DFT results

HSE06 run on 4H-silicon carbide, (Fᵢ–B_C) defect complex, 4H polytype, charge -1, spin 1/2, on the quasi-cubic site of C, about Cs symmetry, nucleus: C with 4 Si at 1.86 to 1.93 Å, 4.49 Å from the atom with the most spin (remark: this charge is never the stable one) finished: smallest-magnitude principal value of the ¹³C hyperfine tensor = 2.19 MHz, A(¹³C) principal value (second largest in magnitude) = 2.20 MHz, largest-magnitude principal component of the carbon-13 HFC tensor = 7.30 MHz, core-polarization contribution to the ¹³C isotropic hyperfine coupling constant = -1.61 MHz